Calculated properties

Formula, Case, Functional, Remark, Nearest Cu neighbour distance from the Sn solute [Å], Nearest O neighbour distance from the Sn solute [Å], Nearest Al neighbour distance from the Sn solute [Å], Bader partial charge of the Sn impurity atom [e], Voronoi atomic volume of segregated Sn [Å3]
Sn segregant at the Al-terminated Cu(111)/α-Al2O3(0001) coincidence interface, "solute at its lowest-energy site, one per 0.72 nm², with Al2O3 strained -4.2% and -4.2% to fit a 13:4 surface-cell match at 13.9° rotation", r²SCAN, "an idealized interface, with no sites tried inside the Al2O3", 2.62, 3.40, 3.53, 0.39, 15.9